DFT results

According to r2SCAN+SOC, CuAu-I ordered InGaAs2 (P-4m2) has a SO split-off energy of 0.34 eV, a SOC-induced valence-band spin splitting of 0.00 meV, a conduction-band spin splitting of 0.00 meV and a conduction band spin splitting parameter α_c of 0.07 eV Å.